formula & symmetry & system & method & remark & result \\
\hline
monoclinic HfO$_{2}$ & P2$_{1}$/c & Li-N pair (Li$_{\mathrm{i}}$–N$_{\mathrm{O}}$), charge -1, spin 1/2, on the O site with 4 Hf at a mean 2.20 Å, about C1 symmetry, nucleus: O with 4 Hf at 2.10 to 2.27 Å, 2.22 Å from the atom with the most spin & r²SCAN on HSE06 geometries & this charge is never the stable one; in a test radical the isotropic part was over 25% off the all-electron value & ¹⁷O A$_{iso}$ -16.0 MHz; ¹⁷O dipolar hyperfine coupling T (A∥ = a$_{iso}$ + 2T) -7.79 MHz \\
monoclinic ZrO$_{2}$ & - & Mg-Hf pair (Mg$_{\mathrm{Zr}}$–Hf$_{\mathrm{Zr}}$), charge -1, spin 1/2, about C1 symmetry, nucleus: O with 1 Mg at 2.18 Å, 1 Zr at 2.20 Å and 1 Hf at 2.23 Å, with the most spin & PBEsol on HSE06 geometries & this charge is never the stable one & ¹⁷O A$_{iso}$ -21.6 MHz; ¹⁷O dipolar hyperfine coupling T (A∥ = a$_{iso}$ + 2T) -89.8 MHz; e²qQ/h for ¹⁷O -9.95 MHz; spin density integrated over the atom's Voronoi cell 0.621 electrons \\
sapphire (Al$_{2}$O$_{3}$) & - & Mo substituting for Al (Mo$_{\mathrm{Al}}$), charge +2, spin 1/2, about C1 symmetry, nucleus: O with 3 Al at 1.89 to 2.05 Å and 1 Mo at 1.93 Å, 1.93 Å from the atom with the most spin & hybrid DFT (HSE06) & - & ¹⁷O A$_{iso}$ -2.51 MHz; ¹⁷O dipolar hyperfine coupling T (A∥ = a$_{iso}$ + 2T) -11.4 MHz; e²qQ/h for ¹⁷O 3.10 MHz; EFG asymmetry (V$_{xx}$ − V$_{yy}$)/V$_{zz}$ 0.81; spin density integrated over the atom's Voronoi cell 0.070 electrons; s-projected spin magnetization within the atom's PAW sphere 0.001 electrons \\